Computed values

r2SCAN+rVV10 run on CsAu3 (space group #166), (0001) surface plane, alt. termination finished: specific surface energy = 0.56 J/m²
r²SCAN run on KSc3Te4 (space group #166), (0001) surface plane finished: specific surface energy = 0.44 J/m²
r2SCAN+rVV10 run on WMo2Se2S4 (space group #156), (0001) surface plane finished: specific surface energy = 0.18 J/m²
r2SCAN+rVV10 run on Sn3SbTe2 (space group #164), (0001) surface plane finished: specific surface energy = 0.41 J/m²